Computed values

Within HSE06 hybrid DFT, a Mo_Al center in alpha-alumina is found to have a zero-phonon line for electron capture in charge state +1 of 4.69 eV, a reorganisation energy λ for electron capture by a centre of charge +1 of 1.11 eV, a mean phonon energy of the q → q − 1 electron-capture transition with q = +1 of 99 meV, a Huang–Rhys factor (lower bound) for electron capture in the +1 charge state of 11.3, a configuration-coordinate crossing-point barrier for electron capture by the +1 charge state of 2.87 eV and a photoluminescence peak energy for radiative recombination of a conduction-band electron with the defect in charge state +1 of 3.57 eV.
Within ωB97M-V//ωB97X-D3(BJ), the gas-phase dissociative electron attachment e⁻ + Al(allyl)Me2 → Al(allyl)Me + CH3⁻ (remark: not checked against measurements) is found to have a reaction threshold energy from thermochemistry at 0 K of 3.46 eV.
The etch step (*O)2(*S)SiF + HF(g) → (*O)2SiF2 + *SH (HF breaking the Si-S back bond; S in place of one of the site's O neighbours) on α-cristobalite SiO2(101) with 4.9 single silanols per nm² (1.63 nm² cell) was studied in HSE06-D3(BJ)//r²SCAN+rVV10 with a ωB97M-V cluster correction (remark: not checked against measurements), where its energy change on adsorption of the intact reactant (negative if bound) equals -0.70 eV and its reaction energy from separated reactants to product equals -0.12 eV.
Within transition-state theory with Eckart tunneling on ωB97M-V//ωB97X-D3(BJ), the gas-phase reaction HfCpCl3 + Si(OCH3)(OSiH3)3 → Hf(CH3O)Cl3 + Si(OSiH3)3(cyclo[CHCHCHCHCH]) (second reactant: a molecular model of a methoxy group; surface modeled: silica) (remark: not checked against measurements; another of the model's groups binds in the highest saddle, which may lie too low) is found to have a log10 of the high-pressure-limit rate constant (cm³ molecule⁻¹ s⁻¹) at 100 °C of -40.3, a log10 of the high-pressure-limit rate constant (cm³ molecule⁻¹ s⁻¹) at 200 °C of -35.7, a log10 of the high-pressure-limit rate constant (cm³ molecule⁻¹ s⁻¹) at 300 °C of -32.6 and a log10 of the high-pressure-limit rate constant (cm³ molecule⁻¹ s⁻¹) at 400 °C of -30.4.
Within r²SCAN+rVV10, vacancy-compensated Co-doped Pca2₁ ZrO2, Co on 6.25% of cation sites and vacancies on 3.12% of O sites (0 GPa, Zr30Co2O62 quasirandom supercell, single configuration, single domain, 1-axis on the long axis, 3-axis on the polarization vector as defined from cubic fluorite) (remark: not checked against measurements) is found to have an elastic stiffness C44 of 74 GPa, an elastic stiffness C55 of 70 GPa and an elastic stiffness C66 of 104 GPa.
antipolar orthorhombic (Pbca) ZrO2 doped with 6.25 cat.% Al, charge-compensated by oxygen vacancies on 1.56% of the O sites (film constrained in plane to the (111) net of the polar phase, biaxially strained by -1%, own lowest-energy orientation, alloy modeled by one Zr30Al2O63 SQS) was studied in HSE06 on r²SCAN+rVV10 geometries (remark: not checked against measurements; the polar phase is strongly distorted), where its ΔE vs. polar Pca21 film equals 9.5 meV per formula unit.
Within harmonic transition-state theory on rev-vdW-DF2, the reaction Cu(dmap)2* → Cu(CH3N(CH3)CH2C(CH3)O)(dmap)* + H* on Al-terminated θ-CuAl2(001) (dmap: 1-dimethylamino-2-propoxide) (remark: this method missed its lab check on barriers; a bond is so stretched that an adsorbate may be little more than its pieces; the barrier may be too low, as DFT didn't follow the whole path) is found to have a log10 of the reverse reaction rate per site in s⁻¹ at unit coverages and 300 °C of 3.7.
the reaction [ZrCl2(OH)2(H2O)2] + Cl⁻ + H⁺ ⇌ [ZrCl3(OH)(H2O)2] + H2O in aqueous solution was studied in ωB97M-V/SMD//B3LYP-D4 with no outer waters and a literature proton hydration energy (remark: not checked against measurements, and ωB97M-V/SMD's mean absolute error on binding constants is 8.1 log units), where its log_10 K (25 °C) equals 3.3 and its standard reaction Gibbs energy at 25 °C equals -18.8 kJ mol⁻¹.
Within B2GP-PLYP-D3(BJ)//ωB97X-D3(BJ), the gas-phase dissociation FeCp → Fe + Cp (remark: not checked against measurements; a ground state's spin is unsure) is found to have a BDE at 0 K of 2.45 eV.
gaseous Al(iPr-amd)2Cl (from the crystal with space group C2/c, 2 formula units per primitive cell, hypothetical packing copied from the Ga analogue) was studied in rev-vdW-DF2, where its μ equals 4.69 D, its mean distance between bonded aluminum and chlorine atoms equals 2.187 angstrom and its mean distance between bonded aluminum and nitrogen atoms equals 1.978 angstrom.
gaseous TiCpH3 (name: (cyclopentadienyl)trihydridotitanium) was studied in binary-encounter-Bethe (BEB) theory on Hartree-Fock orbitals with an ωB97M-V threshold (remark: not checked against measurements; Hartree-Fock's electronic state may differ from DFT's), where its Maxwellian-averaged ionization rate coefficient at an electron temperature of 2 eV equals 4.4e-16 m³/s, its Maxwellian-averaged ionization rate coefficient at an electron temperature of 3 eV equals 3.4e-15 m³/s, its Maxwellian-averaged ionization rate coefficient at an electron temperature of 5 eV equals 2.1e-14 m³/s and its Maxwellian-averaged ionization rate coefficient at an electron temperature of 10 eV equals 1.1e-13 m³/s.
Within HSE06 on r²SCAN geometries, a Ga atom (bonded to 5 O; 3.46 Å from the defect) at an O vacancy holding one H (charge -1; as H on metal; the missing O was bonded to 2 In and 2 Ga; nearest metals In at 2.0 Å, In at 2.3 Å, Ga at 2.3 Å, Ga at 2.3 Å and In at 2.9 Å) in non-crystalline In–Ga–Zn oxide with [In]:[Ga]:[Zn] = 3:2:1 (remark: such values missed their lab check; a learned potential made the glass; it may ionize in a larger cell; metals trap two of the electrons, and in HSE06 such forms are almost never as stable as charge +1; the sign means little, as η is near 1) is found to have a ⁷¹Ga quadrupolar coupling constant C_Q of 16.9 MHz.
Within r2SCAN meta-GGA, a N_i center in zinc oxide (charge 0, Cs symmetry, local vibrational mode: the 3rd highest of 3, in a phonon gap) (remark: its lab check passed, but had no case like this) is found to have a harmonic wavenumber ν̃ of 334 cm^-1, a ν̃_harm (¹⁴N → ¹⁵N at the defect's N) of 331 cm^-1 and a harmonic LVM frequency with one ¹⁶O located 1.37 Å from the defect N replaced by ¹⁸O of 327 cm^-1.
an O vacancy near the interface of orthorhombic Hf0.5Zr0.5O2(100) on amorphous SiO2 (5.9 Å from interface 1 on the o-Hf0.5Zr0.5O2 side, site with 1 Hf and 2 Zr neighbours) was studied in HSE06 hybrid DFT (remark: one site in one model; this method missed its lab check), where its vertical level above valence band of orthorhombic Hf0.5Zr0.5O2 (charge 0 to -1) equals 5.76 eV, its Franck-Condon relaxation energy in charge state -1 after the vertical transition from 0 equals 0.70 eV, its vertical level above valence band of orthorhombic Hf0.5Zr0.5O2 (charge -1 to 0) equals 4.21 eV, its Franck-Condon relaxation energy in charge state 0 after the vertical transition from -1 equals 0.85 eV and its configuration-coordinate difference ΔQ between the 0 and -1 charge states equals 2.5 amu^½ Å.
Within DFT-LDA, Ca-Si co-doped wurtzite AlN with 4.17% Ca and 4.17% Si on the cation sites (unstressed, disorder represented by a single Al44Ca2Si2N48 quasirandom cell) is found to have a stiffened longitudinal acoustic velocity along c of 10.69 km/s.
Within r²SCAN+SOC + Boltzmann transport with a constant mean free path, the K-Zn-Bi compound K6ZnBi5 [Pmmn, orthorhombic] (r2SCAN-relaxed structure, a < c < b) (remark: not checked against measurements; without dispersion, so weakly bound layers or chains may lie too far apart; its Fermi surface is small, so slight doping could change this greatly) is found to have a transverse ordinary magnetoresistance Δρ/ρ_0 (three-axis mean, B × mean free path = 100 T·nm) of 2.4 %, a transverse ordinary magnetoresistance Δρ/ρ_0 (three-axis mean, B × mean free path = 1000 T·nm) of 140 %, an orbital LMR at B × MFP = 100 T nm (mean of three axes) of 0.71 % and an orbital LMR at B × MFP = 1000 T nm (mean of three axes) of 14 %.